Simulation summary

According to OFR2, IrCu3Al6 (11-20) (P3m1) (film thickness 8.3 Å) has a density of states within about 0.2 eV of the Fermi level of 0.269 states/eV per atom. According to r2SCAN+D3(BJ), Hf4C2SiGe (11-20) (P-6m2) (film thickness 4.9 Å) has a density of states within about 0.2 eV of the Fermi level of 0.702 states/eV per atom. According to DFT (r2SCAN), Sn3ZnO4 (Amm2) has a mean electron effective mass of 0.52 electron masses. According to DFT-PBEsol, SrPdGa4 (Cmcm) has a density of states within about 0.4 eV of the Fermi level of 0.344 states/eV per atom, a shear modulus (Hill average) of 35.57 GPa, a Young's modulus (Hill average) of 90.77 GPa, a highest zone-centre vibration of the computed cell of 232.0 cm⁻¹, a Poisson's ratio (Hill average) of 0.276 and a longitudinal speed of sound in a polycrystal of 4.095 km/s. According to SevenNet-0 (machine-learned potential), Ba2GaAsP (100) (Pmmn) (film thickness 4.3 Å) has a surface energy of 0.3 J/m². At the hybrid DFT (HSE06) level, MoIr8 (I4/mmm) (remark: doubtful: it includes the strain energy of another functional's geometry) shows a formation energy of -0.2 eV per atom. According to optPBE-vdW, Cl substituting for F (6-fold site) in Cs2RbTiF6 (I4/m) (1 in 18) (remark: doubtful: it includes the strain energy of another functional's geometry) has a substitution energy of 2.1 eV. At the optB86b-vdW level, the (10-11) surface of Pd2AuSn4 (R-3m) (11.2 Å film) shows a density of states within about 0.2 eV of the Fermi level of 0.326 states/eV per atom. According to PBEsol+DMFT, neutral titanium on the scandium site in ScTiMn4 (F-43m) (24 atoms per supercell) has a largest lasting moment of a d shell in the paramagnet of 0.840 μB and a largest instantaneous moment of a d shell of 2.232 μB. According to DFT (r2SCAN), a neutral molybdenum monovacancy in Nb2WMo (P4/mmm) (32-atom supercell, elemental reference states) has a formation energy of 3.1 eV. According to DFT (LDA), ThAu2Si2 (I4/mmm) has a volume of 18 Å³ per atom. According to PET-MAD-S 1.6 (machine-learned potential), LaAu2Zn2 (100) (I4/mmm) (film thickness 6.1 Å) has a surface energy of 1.2 J/m².